DFT results

With r2SCAN on r2SCAN+rVV10 geometries, we obtain for a free-standing (110) film of 10 cation layers cut from zinc blende (F-43m) ZnO (indexing cell 4.5 × 4.5 × 4.5 Å, surface cell 2×2, H2O coverage per face: 3 per 58 Å²) (remark: not checked against measurements) an energy relative to bulk wurtzite (P63mc) and isolated H2O at 0 K of 32.3 meV per cation and a bulk energy of the source polymorph relative to wurtzite (P63mc) of 17.6 meV per cation.